DFT results

[DFT (r2SCAN)] Na3LiRuO5 in P-1: largest sphere-integrated spin magnetic moment = 0.96 Bohr magnetons
[r²SCAN+U] VMnF₄ in P2₁/c, no. 14: largest sphere-integrated spin magnetic moment = 4.25 Bohr magnetons, mean spin-splitting energy over the uppermost 1 eV of the occupied bands = 0.006 eV, mean spin-splitting energy over the first 1 eV of the unoccupied bands = 0.005 eV, energy of the lowest competing magnetic order relative to the lowest altermagnetic order = 2.0 meV per magnetic atom
[DFT (r2SCAN)] TiHfCe₂N₅ in Cmc2₁, no. 36: largest sphere-integrated spin magnetic moment = 0.45 Bohr magnetons, energy of the lowest competing magnetic order relative to the lowest altermagnetic order = -0.7 meV per magnetic atom
[DFT (r2SCAN)] AlGaMn₂ in P4/mmm, no. 123: largest sphere-integrated spin magnetic moment = 3.30 Bohr magnetons, energy of the lowest competing magnetic order relative to the lowest altermagnetic order = -46 meV per magnetic atom
[r²SCAN+U] FeO(SO4) in C2/c: largest sphere-integrated spin magnetic moment = 3.30 Bohr magnetons, energy of the lowest competing magnetic order relative to the lowest altermagnetic order = -35 meV per magnetic atom
[r²SCAN+U] InCrB₂F₈ in C2/m, no. 12: largest sphere-integrated spin magnetic moment = 3.63 Bohr magnetons
[DFT (r2SCAN)] Tc₂Ac₃O₁₀ in C2/m, no. 12: largest sphere-integrated spin magnetic moment = 0.21 Bohr magnetons
[r²SCAN+U] InMnF₅ in Immm, no. 71: largest sphere-integrated spin magnetic moment = 4.10 Bohr magnetons
[DFT (r2SCAN)] Rh₂CaAs₂ in I4/mmm, no. 139: largest sphere-integrated spin magnetic moment = 0.29 Bohr magnetons
[r²SCAN+U+rVV10] K2VBr4Cl2 in C2/m: largest sphere-integrated spin magnetic moment = 0.98 Bohr magnetons
[r²SCAN+U+rVV10] Sn₂MnCaBr₈ in P2/m, no. 10: largest sphere-integrated spin magnetic moment = 4.57 Bohr magnetons
[DFT (r2SCAN)] SnAlV₄ in P4/mmm, no. 123: largest sphere-integrated spin magnetic moment = 1.49 Bohr magnetons